Calculated properties

| compound | space group | system | theory | result | observed |
|---|---|---|---|---|---|
| AgY2Ge2 | P4/mbm | - | DFT (PBE) | density 6.543 g/cc; nearest-neighbor distance averaged over all atoms 2.761 Å; unit cell dimension a 7.152 Å; lattice parameter c 4.276 Å; ⟨dNN⟩ (Ag site, 4-fold coordination) 2.819 Å | - |
| orthorhombic Ge2SSe | No. 38 | - | rev-vdW-DF2 | density 4.942 g/cc; nearest-neighbor distance averaged over all atoms 2.444 Å; unit cell dimension a 3.952 Å; lattice parameter b 3.940 Å; lattice parameter c 11.06 Å; ⟨dNN⟩ (Ge site, 5-fold coordination) 2.722 Å | - |
| monoclinic InSbTe3 | No. 8 | - | PBE+D3(BJ) | density 6.668 g/cc; nearest-neighbor distance averaged over all atoms 2.974 Å | - |
| orthorhombic HfTaCN | No. 31 | - | DFT (PBEsol) | density 13.88 g/cc; nearest-neighbor distance averaged over all atoms 2.227 Å | - |
| rhombohedral In2PCl | No. 160 | - | PBE+D3(BJ) | density 3.999 g/cc; nearest-neighbor distance averaged over all atoms 2.651 Å; unit cell dimension a 4.216 Å; lattice parameter c 23.96 Å; ⟨dNN⟩ (Cl site, 3-fold coordination) 2.801 Å | - |
| AuSbSn2 | P-3m1 | - | DFT (PBE) | density 8.429 g/cc; nearest-neighbor distance averaged over all atoms 2.962 Å; unit cell dimension a 4.410 Å; lattice parameter c 6.505 Å; ⟨dNN⟩ (Sb site, 8-fold coordination) 3.184 Å | - |
| NiSi2 | Fm-3m | -0.8% uniaxial strain along [001] | DFT-LDA | density 4.955 g/cc; nearest-neighbor distance averaged over all atoms 2.321 Å; minimum first-shell distance around Ni 2.321 Å; maximum first-shell Ni–neighbour separation r_max 2.321 Å; mean lateral strain ε_lat 0.334 % | unstrained NiSi2 (Fm-3m): density 4.83 g/cm³ |
| monoclinic TiWO4 | No. 7 | - | DFT (PBE) | density 7.952 g/cc; nearest-neighbor distance averaged over all atoms 2.014 Å; unit cell dimension a 4.956 Å; lattice parameter b 4.911 Å; lattice parameter c 5.200 Å; β (conventional cell) 102.6 degrees | - |